When a Zn atom (bonded to 4 O at 1.97 to 2.03 Å) in amorphous InGaZnO4 of low density (4.75 g/cm³) (defect-free, quenched sample 4) is calculated with r2SCAN with semicore states (remark: such values missed their lab check; a learned potential made the glass; the sign means little, as η is near 1), the quadrupole coupling C_Q of ⁶⁷Zn is 19.4 MHz.
We ran LAK on r2SCAN geometries on a Zn atom (bonded to 4 O at 1.92 to 2.01 Å) in amorphous GaZnO_x (Ga/Zn = 1/5) (no defects, quench #1) (remark: such values missed their lab check; a learned potential made the glass; the sign means little, as η is near 1) and found that its quadrupole coupling C_Q of ⁶⁷Zn is 15.7 MHz.